First-principles data

[r²SCAN] MnPd15Sn4 (space group P4/mmm): heat of formation = -0.46 eV atom⁻¹
[r2SCAN+rVV10] TlSeS (space group C2/c, no. 15): heat of formation = -0.19 eV atom⁻¹
[r2SCAN+U] RhNiPr2O6 (space group P21/c, no. 14): heat of formation = -2.45 eV atom⁻¹
[r²SCAN] MoCu3Se4 (space group P-43m, no. 215): heat of formation = -0.35 eV atom⁻¹
[r²SCAN] GaSm3O6 (space group Cmc21, no. 36): heat of formation = -3.37 eV atom⁻¹
[r²SCAN] Ca5SeS4 (space group I4/mmm, no. 139): heat of formation = -2.42 eV atom⁻¹
[HSE06] CsSr2Nb3O10 (space group P4/mmm): heat of formation = -2.90 eV atom⁻¹
[r2SCAN+rVV10] PtSiSb (space group Pbca): heat of formation = -0.52 eV atom⁻¹
[r²SCAN] CsBO2 (space group R-3c, no. 167): heat of formation = -2.43 eV atom⁻¹ [experiment: formation enthalpy -972 kJ/mol (298 K)]
[r2SCAN+rVV10] Sn2Hg3Ag4Se9 (space group P1, no. 1): heat of formation = -0.25 eV atom⁻¹
[r2SCAN+rVV10] AlMgBO4 (space group Pnma, no. 62): heat of formation = -3.08 eV atom⁻¹
[r²SCAN] cristobalite-type BAsO4 (space group I-4, no. 82): heat of formation = -1.82 eV atom⁻¹